Task: estimate the r2SCAN ΔSCF on r2SCAN+rVV10 geometries result for an Al atom (in C2H6Al; bonded to 2 C, and to 2 O of the surface) of the adsorbed product of the step O-SiMe3* + AlMe3 → O-AlMe2* + SiMe4 (earlier: SiMe3(NMe2) binds at O-H and loses NMe2 as HNMe2) on hydroxylated α-Al2O3(0001), with 15.3 bridging OH per nm² (coverage 0.73 per nm²) (remark: not checked against measurements; the product may have lower forms).
Answer: Al 2p3/2 core-level shift vs. Al bonded to 3 C in gas-phase Al(CH3)3 -2.10 eV, initial-state part of the Al 2p3/2 shift (relative to Al bonded to 3 C in gaseous AlMe3) -1.06 eV and final-state (screening) part of the Al 2p3/2 shift (relative to Al bonded to 3 C in gaseous AlMe3) -1.04 eV

Q: What does r2SCAN ΔSCF on r2SCAN+rVV10 geometries give for an Al atom (in AlCl2; bonded to 2 Cl, and to 2 N and Al of the surface) of reacted AlCl3 (split into AlCl2 (on Al and N) and Cl (on Al)) on clean AlN(10-10) slab (surface concentration Γ = 1.08 nm⁻²) (remark: not checked against measurements; other products may be lower)?
A: The aluminum 2p3/2 core-electron binding energy shift (ΔCEBE) from Al bonded to 3 Cl in gaseous AlCl3 is -2.75 eV, the initial-state contribution to the Al 2p3/2 core-level shift relative to Al bonded to 3 Cl in gas-phase AlCl3 is -1.15 eV and the screening term in ΔEB(Al 2p3/2) relative to Al bound to 3 Cl in AlCl3(g) is -1.60 eV.

Task: estimate the PBEsol ΔSCF on r2SCAN+rVV10 geometries result for an Al atom (bonded to 2 C and Cl, and to Ni of the surface) of intact adsorbed AlMe2Cl on clean NiAl(110) slab (surface concentration Γ = 1.08 nm⁻²) (remark: not checked against measurements).
Answer: ΔEB(Al 2p3/2) relative to Al bound to 2 C and Cl in gaseous Me2AlCl, after adding the work function Φ of the adsorbate-free surface -3.07 eV

Q: What does r2SCAN ΔSCF on r2SCAN+rVV10 geometries give for a surface Al atom (bonded to 6 Ru and 3 Al, and to O of the adsorbate; 0.1 Å above the adsorbate-free surface's top heavy atom) beside reacted Si(OEt)4 (split into C6H15O3Si (on Al and Ru) and C2H5O (on Al and Ru)) on bare RuAl(110) (coverage 1.00 per nm²) (remark: its lab check passed, but had no case like this; other products may be lower)?
A: The Al 2p3/2 binding energy shift relative to the substrate peak is 0.55 eV, the ΔBE_initial(Al 2p3/2) vs. substrate peak is 0.54 eV and the relaxation contribution to the Al 2p3/2 chemical shift with respect to the substrate peak is 0.01 eV.

Task: estimate the PBEsol ΔSCF on r2SCAN+rVV10 geometries result for an Al atom (bonded to 3 F, and to O of the surface) of intact adsorbed AlF3 on α-cristobalite SiO2(101) surface with 4.9 single silanol groups per nm² (surface concentration Γ = 0.61 nm⁻²) (remark: not checked against measurements).
Answer: aluminum 2p3/2 core-electron binding energy shift (ΔCEBE) from Al bonded to 3 F in gaseous AlF3 -2.41 eV